{"compound": "Al26Ni9Li12Si", "space_group": "P-3m1, No. 164", "system": "H in an interstitial position", "method": "BEEF-vdW", "binding energy of one added H atom [eV]": -0.89, "volume that one added H atom takes up [Å³]": 3.5, "change of the cell's net moment with one H atom added [μB]": 0.00}
{"compound": "Zn7HgMg24O32", "space_group": "P4/mmm, No. 123", "method": "the study of doping limits (r2SCAN, against HSE06's band edges)", "p-type doping limit above the valence-band top [eV]": -1.37, "n-type doping limit below the conduction-band bottom [eV]": 2.43}
{"compound": "MoNb2CN2", "space_group": "P-6m2, No. 187", "method": "r²SCAN", "volume [Å³ per atom]": 10.7}
{"compound": "Fe2Co", "space_group": "P-3m1", "method": "r²SCAN", "spin polarisation of the current, negative for the minority spin [%]": 81, "lowest plasma frequency of any direction [eV]": 5.88, "highest plasma frequency of any direction [eV]": 6.10, "resistivity times mean free path [10⁻¹⁶ Ω m²]": 12.3, "resistivity times mean free path, along the best axis [10⁻¹⁶ Ω m²]": 11.7, "resistivity times mean free path, along the worst axis [10⁻¹⁶ Ω m²]": 13.6}
{"compound": "elemental mercury", "space_group": "R-3m, No. 166", "system": "(02-21) face", "method": "r²SCAN", "surface energy [J/m²]": 0.27}
{"compound": "Mg3Ca3Te2O12", "space_group": "P1, No. 1", "method": "r2SCAN+rVV10", "bulk modulus [GPa]": 146}
{"compound": "Zn4Pt3Ni", "space_group": "I4/mmm, No. 139", "system": "(101) face, NM calculation", "method": "r²SCAN", "surface energy [J/m²]": 1.47}
{"compound": "hexagonal ditungsten trinitride", "method": "r²SCAN", "volume [Å³ per atom]": 11.5}
{"compound": "Zr4BN2", "space_group": "Cmcm, No. 63", "method": "r²SCAN", "shear modulus [GPa]": 118, "Young's modulus [GPa]": 296}
{"compound": "Al2Zn3Sr", "space_group": "Cmmm, No. 65", "method": "r²SCAN", "formation energy [eV per atom]": -0.25}
{"compound": "SnMgAg2O4", "space_group": "C2/c, No. 15", "system": "(22-3) face", "method": "r2SCAN+rVV10", "surface energy [J/m²]": 1.26}
{"compound": "Ca3SbN", "space_group": "Cmcm, No. 63", "system": "(130) face", "method": "r²SCAN", "surface energy [J/m²]": 0.49}
{"compound": "TaCsP2", "space_group": "C2/c, No. 15", "method": "r²SCAN", "density [g/cm³]": 4.29, "energy above competing phases [meV/atom]": 295, "cohesive energy [eV/atom]": 4.34}
{"compound": "Zr3Hf4SbO16", "space_group": "P1, No. 1", "method": "TASK", "theoretical band gap [eV]": 1.45}
{"compound": "AgAuSe", "space_group": "C2/m", "method": "r2SCANh", "theoretical least direct gap [eV]": 1.04, "theoretical band gap with spin-orbit coupling [eV]": 0.91, "density [g/cm³]": 9.45, "energy above competing phases [meV/atom]": 3}
{"compound": "Pd6Ba9O2", "space_group": "R-3, No. 148", "method": "PBEsol", "formation energy [eV per atom]": -0.94}
{"compound": "AuBi5Ag6Cs12Cl36", "space_group": "P-1, No. 2", "method": "HSEsol", "density [g/cm³]": 4.33, "energy above competing phases [meV/atom]": 9}
{"compound": "CuBa2TeO6", "space_group": "I4/mmm, No. 139", "method": "r2SCAN+U", "largest atomic moment [μB]": 0.72, "magnetisation [T]": 0.00, "lead of parallel spins over the best other order [meV per magnetic atom]": -22}
{"compound": "Bi3Gd3Ca2TeO13", "space_group": "C2/m, No. 12", "method": "HSE06", "theoretical least direct gap [eV]": 2.43, "density [g/cm³]": 6.29, "energy above competing phases [meV/atom]": 55}
{"compound": "LiBiZnO6S", "space_group": "Pnma, No. 62", "method": "PBEsol", "magnetic moment [μB per atom]": 0.00}
{"compound": "defect chalcopyrite cadmium indium telluride", "method": "r2SCAN+rVV10", "magnetic moment [μB per atom]": 0.00}
{"compound": "In2BeO4", "space_group": "Pnma, No. 62", "system": "(121) face", "method": "r²SCAN", "ionization energy [eV]": 6.56}
{"compound": "Si2S3Cl2", "space_group": "C2/m", "method": "optB86b-vdW", "volume [Å³ per atom]": 26.6}
{"compound": "ordered Mg0.75Zn0.25O", "space_group": "Pmn21, No. 31", "method": "HSE06", "formation energy [eV per atom]": -2.42}
{"compound": "Be2Ta3Si", "space_group": "Fddd, No. 70", "system": "(021) face", "method": "r²SCAN", "work function [eV]": 4.51}
{"compound": "Ta2Ba2O7", "space_group": "Fd-3m, No. 227", "system": "(111) face", "method": "r²SCAN", "surface energy [J/m²]": 0.94}
{"compound": "yttrium oxyselenide", "space_group": "P-3m1, No. 164", "method": "r²SCAN", "density [g/cm³]": 5.54, "energy above competing phases [meV/atom]": -87, "cohesive energy [eV/atom]": 6.71}
{"compound": "Al10MgNa2O16F2", "space_group": "P3m1, No. 156", "method": "HSE06", "theoretical least direct gap [eV]": 5.87}
{"compound": "CdSnO4H2", "space_group": "C2/m, No. 12", "system": "scheme: MBD-FI, parts: layers", "method": "HSE06+MBD-FI (on r2SCAN+rVV10's structures)", "exfoliation energy in HSE06+MBD-FI [meV/Å²]": 59.8}
{"compound": "Rh4CoNiO8", "space_group": "F-43m, No. 216", "method": "r²SCAN", "volume [Å³ per atom]": 10.9}
{"compound": "V16Mo16O87Te", "space_group": "Cm", "method": "r2SCAN+rVV10", "remark": "the magnetic order is undecided", "magnetic moment [μB per atom]": 0.00}
{"compound": "Al8ZnPt5Ni5Ti", "space_group": "I-4, No. 82", "method": "r²SCAN", "density [g/cm³]": 9.98, "energy above competing phases [meV/atom]": 51, "cohesive energy [eV/atom]": 5.13, "states at Fermi level [per eV per atom]": 0.43}